DFT results

transition-state theory on HSE06-D3(BJ)//r²SCAN+rVV10 gives the reaction O-H* + Hf(NMe2)4 → O-Hf(NMe2)3* + HNMe2 (Hf(NMe2)4 = tetrakis(dimethylamido)hafnium) at a full inhibitor layer of isopropanol (bound by iPrOH + OH* → C3H7O* + H2O; 5.0 per nm²) on OH-terminated amorphous HfO2 (6.7 OH nm⁻²) (A = 1.19 nm², P = 10 Pa) (remark: not checked against measurements; from a constrained structure, not a true saddle; one patch of a glass that a learned potential made; with estimated vibrations) a log10 of the forward rate constant from the adsorbed state (s⁻¹) at 250 °C of -32.0.